First-principles data

RPBE on r²SCAN geometries predicts that vacancy-mediated migration of W in zirconium disilicide (space group Cmcm) (Zr-site substitution with a V_Zr partner, c < a < b setting) (remark: not checked against measurements) has a solute–vacancy binding enthalpy at 0 K (positive when the pair is bound) of 0.42 eV.

RPBE on r²SCAN geometries predicts that vacancy-mediated migration of Ta in titanium diboride (space group P6/mmm) (on the Ti sublattice, in a pair with one Ti vacancy) (remark: not checked against measurements; may not be converged with the cell's size) has a solute–vacancy binding enthalpy at 0 K (positive when the pair is bound) of 0.28 eV.

r²SCAN gives vacancy-mediated migration of Sn in molybdenum monocarbide (space group P-6m2) (on the Mo sublattice, in a pair with one Mo vacancy) (remark: not checked against measurements; the host rearranges differently round the pair and the lone vacancy) a solute–vacancy binding enthalpy at 0 K (positive when the pair is bound) of 0.98 eV.

optB86b-vdW on r²SCAN geometries predicts that Ge migration by the vacancy mechanism in Ni2Al3 (space group P-3m1) (starting from Ge on Ni's site and a vacancy of Ni, whose lowest pair has Ge moved to Al's site) (remark: not checked against measurements; the host rearranges differently round the pair and the lone vacancy) has a solute–vacancy binding enthalpy at 0 K (positive when the pair is bound) of 0.26 eV.